{"compound": "amorphous InGaZnO4", "system": "In atom (neighbours O at 2.08, 2.09, 2.10, 2.20 and 2.32 Å; nearest metal In at 3.10 Å; 2.28 Å from the defect) at an O vacancy (charge +1; the missing O was bonded to 1 In, 2 Ga and 1 Zn; nearest metals Ga at 1.8 Å, Zn at 2.1 Å, In at 2.3 Å, Ga at 2.3 Å and Ga at 3.4 Å)", "method": "LAK on r2SCAN geometries", "remark": "a learned potential made the glass; it may ionize in a larger cell; this form is never the stable one in HSE06", "s-orbital spin population in the atom's PAW sphere [electrons]": 0.012, "spin-up minus spin-down p occupancy of the atom's PAW sphere [electrons]": 0.006, "atomic d spin population ρ_d within the PAW radius [electrons]": 0.006}